an optimally tuned hybrid (PBE-based) run on wurtz-stannite CdLi2S4Si finished: tuned short-range exact-exchange admixture = 35.9 %, mean-square spread of the Wannier orbital chosen for optimal tuning = 1.90 Å²
r2SCAN+rVV10 run on K3NbO2Br4 [Amm2] finished: net magnetic moment μ = 0.00 Bohr magnetons per atom
an optimally tuned hybrid (PBE-based, with a spin-orbit correction) run on BiNa2O6Sb [#146] finished: calculated difference between the minimum direct gap and the fundamental gap with the optimally tuned hybrid functional = 0.09 eV
r²SCAN run on Hf2O6Po [#162] finished: static relative permittivity = 85.0
r2SCAN+rVV10 run on AuI2Cl [C2/m] finished: principal component of the electric field gradient at the iodine nucleus = 107.58 10²¹ V/m², I quadrupolar asymmetry parameter η_Q = 0.07, ¹²⁷I NQR frequency ν_2 (±3/2 ↔ ±5/2) = 536.4 MHz
r²SCAN run on KP2Pt2 [#139] finished: ΔH_f = -0.54 eV/atom
r²SCAN run on FeIrRh4 [#123] finished: calculated VBM–CBM gap = 0.00 eV
perturbation theory (r2SCAN) run on Se2Sn [#26], temperature: 300, bands: hse06, carriers: electrons, doping: 19 finished: ε_∞ (AMSET input) = 6.9
PBEsol, quasi-harmonic to first order run on HgPb5Bi2 [Pmmm] finished: average linear thermal expansion coefficient at 300 K (PBEsol) = 28.7 ×10⁻⁶ K⁻¹, average Grüneisen parameter at 300 K (PBEsol) = 2.95, PBEsol thermal pressure coefficient at 300 K = 4.17 MPa/K
an independent-particle absorption spectrum (r2SCAN+rVV10, shifted to G0W0's gap) run on rhombohedral CsGeBr3 [R3m], gap: G0W0, wavelength: 1550, thickness: 500 finished: calculated absorption onset offset E_onset − E_g = 0.08 eV, index of refraction at 1550 nm = 2.17, Δn(1550 nm) = 0.021
r²SCAN run on CaSi3Y4 [#162] finished: V/N = 25.1 Å^3/atom
the Bethe-Salpeter equation (on r2SCAN's bands) run on Ge2ON2 [Cmc21] finished: BSE binding energy of the lowest singlet exciton = 0.338 eV, energy offset ΔE of the lowest optically bright exciton from the lowest singlet state = 0.000 meV, total oscillator strength per unit volume of the lowest-energy bright exciton = 0.30 per nm³, f_osc (first bright exciton, optimal polarization) = 0.9 per nm³, ΔE_ST = 88.0 meV
isotropic Eliashberg theory in PBEsol run on AuLi3 [#225] finished: superconducting T_c within the isotropic approximation to Eliashberg theory = 1.2 K
r2SCAN, of the electrons alone, at long wavelengths run on CuS3ScSr [#63] finished: birefringence δ = 0.295
r2SCAN+rVV10 run on CuITe2 [#14] finished: largest principal effective mass of holes = 2.12 m0, energy separation to the next band at the valence band maximum = 0.25 eV, minimum CB to CB+1 separation ΔE_min around the CBM = 0.00 eV, smallest energy separation to the next band among states near the valence band maximum = 0.00 eV
r2SCAN, of the electrons alone, at long wavelengths run on CLa2N2O2 [#164] finished: refractive index n = 1.990, birefringence δ = 0.282
HSE06 run on BaO6Te2 [#149] finished: calculated minimum direct energy gap = 3.74 eV
r2SCAN+rVV10, for the best-conducting or the mean polarisation run on GaThN [P4/nmm] finished: first plasmon energy E_p (best-conducting or mean polarisation) = 3.08 eV
PBE0 run on GeLiNO [#29] finished: calculated minimum direct energy gap = 5.84 eV, calculated density = 4.18 g/cm^3
vdW-DF-cx run on GeO3Sn [#148] finished: calculated VBM–CBM gap = 2.21 eV
r²SCAN run on C2K3Pd [#162] finished: ΔH_f = -0.01 eV/atom
r2SCAN with independent particles and rev-vdW-DF2's gap run on CdSb2Br2 [R-3m] finished: high-frequency dielectric constant ε_∞ in the independent-particle approximation = 9.77, difference in optical absorption threshold between polarizations = 0.38 eV
r²SCAN run on AuHfLiZn [#216] finished: net magnetic moment μ = 0.00 Bohr magnetons per atom
optB86b-vdW run on CHAsO [#36] finished: calculated density = 4.21 g/cm^3, energy relative to competing phases = 559 meV atom⁻¹